DFT-r2SCAN run on Cu5Ge (Cmmm) finished: density of states within about 0.4 eV of the Fermi level = 0.309 states/eV per atom
DFT-r2SCAN run on Rh5Pt3 (P4/mmm), (110) surface, 3.8 Å film finished: work function = 5.59 eV
rVV10 run on As2Se3 (C2/m), point defect Cu_As (6-fold site), substituted fraction x = 1/12 finished: substitution energy = 0.78 eV
DFT-HSE06 run on AsHf4P2Sb (P-6m2), (11-20) surface plane, thickness t = 9.3 Å finished: computed band gap = 0.00 eV
DFT-r2SCAN run on half-Heusler RhSbTi (F-43m), (110) surface plane, thickness t = 10.7 Å finished: computed band gap = 0.21 eV
DFT-r2SCAN run on FPRuSr (P4/nmm), (101) surface plane, thickness t = 14.5 Å finished: computed band gap = 0.00 eV
MACE-MPA-0 (machine-learned potential) run on AlCuRhTi (F-43m), point defect Al_Ti (q = 0), 32-atom host supercell, chemical potentials taken from the elemental phases finished: defect formation energy = 0.15 eV
MVS run on Al4As3InSb2 (C2), (100) surface plane, thickness t = 4.7 Å finished: computed smallest direct gap = 0.692 eV
DFT-r2SCAN run on Ti2GaC MAX phase (P63/mmc), Si substituting for Ga, 1 in 8 finished: lattice constant a = 3.067 Å, lattice constant c = 13.28 Å, mean distance from the doped site to its 12 nearest neighbours = 2.923 Å, change in volume per atom = -0.684 %
PET-OMat-S+D3(BJ) (machine-learned potential) run on BeS2Zn (I-42d) finished: bulk modulus = 87 GPa
r2SCAN+rVV10 run on SrMgPdGe2 (I-4m2), (100) surface, 8.6 Å film finished: surface energy = 1.20 J/m2
r2SCAN+SOC run on P4Re3 (P-1), point defect V_Re (q = 0) (6-fold site), supercell size: 35 atoms, chemical potential limit: Re-rich (remark: doubtful: it includes the strain energy of another functional's geometry) finished: defect formation energy = 1.83 eV